r2SCAN+rVV10 predicts that a C atom (in C4H10GaO; bonded to 3 H and C; one of 2 alike) of the adsorbed product of the step O-GaEt2* + N2O → O-GaEt(OEt)* + N2 (earlier: GaEt3 binds at O-H and loses Et as C2H6) on hydroxyl-terminated beta-Ga2O3 (010) surface carrying 5.8 OH/nm² at terminal sites and 5.8 OH/nm² at bridging sites (surface coverage 0.73 nm⁻²) (remark: the product may have lower forms) has a shortest C-H bond distance of 1.09 Å, a largest bonded C–H distance of 1.10 Å, a C–C bond length of 1.51 Å and a height above the topmost non-hydrogen atom of the adsorbate-free surface of 1.7 Å.